Computed values

Formula & Symmetry & System & Functional & Remark & Result \\
\hline
Al$_4$CuSi & I4$_1$/amd & - & SevenNet-0 (machine-learned potential) & - & elastic constant C44 23.66 GPa; Poisson's ratio (Hill average) 0.413 \\
dicobalt silicide (Co$_2$Si) & Fm$\bar{3}$m & +2% (001) biaxial strain, out-of-plane dimension fixed & DFT-LDA & - & net magnetic moment 0.15 μB/atom \\
ScAlN2 & P-4m2 & at 4 GPa & vdW-DF2 & - & volume 12.9 Å³/atom \\
Sr2PtZn & R3m & - & PET-OMat-S (machine-learned potential) & - & lowest optical phonon at the zone centre (negative if imaginary) 81.43 cm⁻¹ \\
Cu$_2$NiSc$_3$ & Cmmm & pressurized to 8 GPa & HSE & without LO-TO splitting & highest zone-center phonon frequency 267 cm-1 \\
strontium disilicide (SrSi$_2$) & P6$_3$mc & - & r²SCAN & doubtful: two programs disagree under PBEsol & Drude plasma energy (mean over directions) 2.068 eV \\
InSiTe3 & P-31m & +0.8% biaxial strain in the (0001) plane & r²SCAN & - & theoretical band gap 0.73 eV \\
In3AlO6 & P-6m2 & - & DD-r2SCANH & - & theoretical band gap 3.62 eV \\